Calculated properties

Compound	Symmetry	System	Theory	Theoretical band gap [eV]	measured
orthorhombic ordered CdBeS1.5Se0.5	No. 38	at 10 GPa	DFT-r2SCAN	2.3	-
tetragonal B2NP	No. 115	-	HSEsol	2.0	-
cubic Cu2AlSi	No. 225	-	DFT-HSE06	0.0	-
monoclinic Y3Ag4InS8	No. 12	-	DFT-r2SCAN	1.4	-
2H-WSe2	-	-	DFT-HSE06	1.5	band gap 1.21 eV (indirect, bulk)
MgTiAu4	Cmmm	-	DFT-HSE06	0.0	-
TiV2MoN4	P3m1	-	DFT-PBEsol	0.0	-
tetragonal In2AlP2As	No. 119	at 3 GPa	DFT-HSE06	2.0	-